Q: What does r²SCAN on r²SCAN+rVV10 geometries give for the adsorbed product of the step O-AlEt2* + O3 → O-AlEt(OOOEt)* (earlier: AlEt3 monomer binds at O-H and loses Et as C2H6) on α-cristobalite SiO₂(101) surface with 4.9 single silanol groups per nm² (coverage 0.61 per nm²) (remark: the product may have lower forms)?
A: The adsorption-induced vacuum level shift ΔE_vac (relative to the surface without adsorbate) is 0.17 eV.

Q: What does HSE06 on r²SCAN geometries give for a Ga atom (bonded to 4 O at 1.85 to 1.86 Å) in amorphous multicomponent oxide with In, Ga and Zn cations in a mole ratio of 3:1:1 (defect-free, quenched sample 7) (remark: such values missed their lab check; a learned potential made the glass)?
A: The ⁷¹Ga quadrupolar coupling constant C_Q is -14.3 MHz.

Q: What does rev-vdW-DF2 give for an ordered monolayer of the sulfonic acid C8H18O3S (R-SO3H → RSO3* + H*, R = octyl, H* on a surface anion) on rutile GeO₂, clean (110) surface (2.8 molecules per nm², 1 per cell) (remark: sensitive to the slab's thickness)?
A: The number of gauche defects in the tails is 0 per cell, the average number of molecule–surface bonds is 2 per molecule and the average length of the bonds between the molecule's oxygen and surface germanium is 2.03 Å.

Q: What does a mean-field microkinetic model on r²SCAN+rVV10//rev-vdW-DF2 (worse than guessing on published processes) give for a three-pulse ALD cycle of NiCp(NO) then O₂ then NH₃ depositing Ni thermally on Ni(111) (doses: 10 Pa for 2 s then 100 Pa for 10 s then 100 Pa for 10 s, with 5 s purges) (remark: this model missed its lab check; the model has no sink for the precursor's carbon, so any that stays limits growth; saturation is unsure, as dense layers rebuild the surface; self-limited growth)?
A: The net Ni deposition per ALD cycle at 300 °C is 4.0 atoms/nm² and the net Ni deposition per ALD cycle at 400 °C is 4.2 atoms/nm².

Task: estimate the r²SCAN+rVV10 on rescaled r²SCAN geometries result for Cl bound to the N vacancy in molybdenum mononitride [Pnma] (remark: not checked against measurements; the small cell strains the interstitial, raising its energy).
Answer: base-10 logarithm of the number of vacancies per host atom needed to bind half of the chlorine atoms at 100 °C -58.5, base-10 logarithm of the number of vacancies per host atom needed to bind half of the chlorine atoms at 400 °C -32.4 and base-10 logarithm of the number of vacancies per host atom needed to bind half of the chlorine atoms at 800 °C -20.3

Q: What does hybrid DFT (HSE06) give for substitutional N paired with substitutional Mg (N_C–Mg_C) in diamond (carbon) (in its lowest form at each charge)?
A: The relaxation volume ΔV_rel of the 0 charge state is 9.8 Å3, the minimum dE_f/dε over defect orientations for biaxial tensile strain in the (001) plane, charge state 0 is -542 meV/%, the upper bound over defect orientations of the formation energy change per unit tensile biaxial strain in the (001) plane, defect charge 0 is -490 meV/%, the lowest slope of formation energy vs. tensile strain among defect orientations, uniaxial stress along [110], charge 0 is -280 meV/% and the highest slope of formation energy vs. tensile strain among defect orientations, uniaxial stress along [110], charge 0 is -214 meV/%.

Q: What does DFT (r2SCAN) give for Auᵢ diffusion in niobium subnitride [P-31m]?
A: The Bader charge of Au in the lowest-energy configuration is -1.51 e, the magnetic moment of the gold atom in the minimum-energy configuration is 0 μ_B, the defect-induced volume change upon relaxation, lowest-energy state is 22.7 Å3, the d_min(Au-Nb) in the lowest-energy configuration is 2.40 Å and the d_min(Au-N) in the lowest-energy configuration is 2.87 Å.

Q: What does r²SCAN+rVV10 on rescaled r²SCAN geometries give for C bound to the Ti vacancy in RuTi [Pm-3m] (C next to 4 Ru and 1 Ti, including the vacancy's formation, C taken from CH4 with release of H2, removed Ti referred to the pure element) (remark: not checked against measurements)?
A: The heat of solution without zero-point correction is 6.23 eV and the ΔE_sol (with r2SCAN ZPE correction) is 5.64 eV.

Q: What does DFT (r2SCAN) give for Si (Fd-3m) with V on 0.781% of the Si sites (3.9×10²⁰ cm⁻³) (periodic array of neutral dopants, at the undoped r2SCAN lattice, no spin-orbit coupling) (remark: not checked against measurements; its carriers are neither clearly free nor bound)?
A: The majority-spin V d level center in the VB relative to the VBM is -0.31 eV, the bottom of the majority-spin V d level in the valence band (above the valence band edge) is -1.10 eV, the upper bound of the majority-spin V d resonance in the valence band relative to the VBM is -0.11 eV, the percentage filling of the majority-spin V-d level within the valence band is 98 % and the share on V of the majority-spin V d level in the valence band is 64 %.

Q: What does DD-r²SCAN give for La substituting for Al paired with C substituting for O (La_Al–C_O) in alpha-aluminum(III) oxide [R-3c] (in its lowest form at each charge) (remark: the supercell may bias an open shell's anisotropy; not checked against measurements)?
A: The slope of defect formation energy vs. (001) biaxial tensile strain, charge state -1, Fermi level at VBM is -925 meV/%, the strain derivative of the defect formation energy for uniaxial stress along [100] (tensile strain positive), charge state -1, E_F at the VBM, minimum over defect orientations is -352 meV/% and the maximum strain derivative of the defect formation energy over orientations, uniaxial tension along [100], charge state -1, Fermi level at the VBM is -307 meV/%.

Q: What does PBEsol on HSE06 geometries give for an O vacancy with added H (charge +3; 1.4 Å into the amorphous SiO2 from the interface; nearest its centre are H at 0.0 Å, O at 1.0 Å and O at 1.8 Å) in a stack of o-Hf₀.₅Zr₀.₅O₂(100) on a-SiO₂ (remark: atoms' shifts narrowly missed their lab check; one small model of the interface; the alloy is an ordered stand-in; includes a wider rearrangement of the stack; atoms move off their sites; the passivant doesn't stay bonded at the defect)?
A: The initial-state Si 2p BE with the defect minus that without it, for one atom 3.2 Å from the defect center is 1.02 eV, the defect-induced ΔE_B(O 1s) (initial state, one atom 3.3 Å from the defect center, lower of 2 distinct values there) is 0.71 eV, the defect-induced O 1s core-level binding energy shift (initial-state approximation, single atom at 3.3 Å from the defect centre, higher-valued of 2 groups there) is 1.39 eV and the initial-state O 1s BE with the defect minus that without it, for one atom 3.4 Å from the defect center is 0.57 eV.

Task: estimate the DFT (r2SCAN) result for an O atom (bonded to 2 Ga and 1 Zn; 2.56 Å from the defect) at an O vacancy holding one H (charge +1; as H on metal; the missing O was bonded to 1 In, 2 Ga and 1 Zn; nearest metals Ga at 2.0 Å, Zn at 2.1 Å, In at 2.3 Å, Ga at 2.4 Å and Ga at 3.4 Å) in amorphous multicomponent oxide with In, Ga and Zn cations in a mole ratio of 2:3:1 (remark: not checked against measurements; a learned potential made the glass; includes a lasting rearrangement of the glass; without the cell's charged background, about 0.2 eV higher per unit of positive charge; with the core hole its sign may differ).
Answer: initial-state contribution to the O 1s binding energy shift from the average over O atoms in the defect-free film 0.01 eV and initial-state contribution to the O 1s binding energy shift, referenced to the same atom with no defect present -0.09 eV